Calculated properties

Compound; Space group; Case; experimental value; Functional; Remark; Result
Be2BiI; P3m1; -; -; HSE06+D3(BJ); -; theoretical direct band gap 0.371 eV
Co6MoSi6; P6/mmm; -; -; DFT (PBE); -; enthalpy of formation -0.5 eV/atom
TiZrCN; P4/mmm; (110) surface, 4.5 Å film; -; r2SCAN meta-GGA; -; surface formation energy 1.5 J m-2
1T-platinum diselenide; P-3m1, #164; nanosheet, 3-layer stack; -; DFT (PBE); doubtful; electronic density of states near the Fermi level (within about 0.2 eV) 0.147 states/eV per atom
cubic AgCuNiAl; F-43m, #216; substitutional Pb impurity at the Al site, on 1 of 8 sublattice sites; -; DFT (PBE); -; substitutional energy 2.0 eV
(100) orthorhombic InGaAlSb3 surface; Imm2, #44; thickness t = 6.7 Å; -; DFT (PBEsol); -; "average nearest-neighbor distance ⟨d_NN⟩ 2.693 Å; height difference between the highest and lowest nuclei in the film 5.109 Å; shortest interatomic contact 2.648 Å"
TiTaN2; P-3m1; neutral Ti vacancy, 36-atom cell; -; DFT (PBE); -; electronic density of states near the Fermi level (within about 0.4 eV) 0.503 states/eV per atom
orthorhombic ZrP2 (zirconium diphosphide); Pnma, #62; (010) slab, thickness t = 7.0 Å; -; SevenNet-l3i5 (machine-learned potential); -; surface formation energy 1.2 J m-2
trigonal CdZn5S3Se3; P3m1, #156; -; -; r2SCAN meta-GGA; -; "length of lattice vector a 3.947 Å; lattice constant c 19.59 Å"
(001) B1 barium monoxide surface; -; thickness t = 13.7 Å; -; DFT-LDA; doubtful: it includes the strain energy of another functional's geometry; surface formation energy 0.5 J m-2
zinc-blende BeS; F-43m; (110) surface, 10.3 Å film; -; SCAN; -; conduction band minimum below the vacuum level 3.4 eV
ZrSSe; P-3m1; sheet, 3 layers; ZrSSe (P-3m1): band gap 1.46 eV (single crystal, n-type, approximate); rev-vdW-DF2; -; theoretical E_gap 0.5 eV
W2GeSi3; Amm2; (010) surface, 6.9 Å film; -; r2SCAN meta-GGA; -; surface formation energy 2.2 J m-2
stishovite (SiO2); P42/mnm; (100) surface, 12.7 Å film; SiO2 (amorphous): ionisation energy 9.4 eV; DFT (PBE); -; ionization energy 8.5 eV
Ti2InN MAX phase; -; substitutional O impurity at the N site, on 1 of 8 sublattice sites; -; DFT (PBEsol); -; substitutional energy -0.9 eV
rhombohedral Ti2Pd3Si2; R3m, #160; substitutional W impurity at the Ti site (11-fold site), on 1 of 8 sublattice sites; -; PET-OMAD-S (machine-learned potential); -; substitutional energy 2.7 eV